Calculated properties

Calculations on a Mn_i center in AsGeSe (space group Pnna) with r²SCAN+rVV10 yield a d_min(Mn–Se), q = +2 of 2.54 Å, a d_min(Mn–Se), q = +1 of 2.56 Å, a d_min(Mn–Se), q = 0 of 2.53 Å, a d_min(Mn–Se), q = -1 of 2.49 Å and a d_min(Mn–Se), q = -3 of 2.44 Å.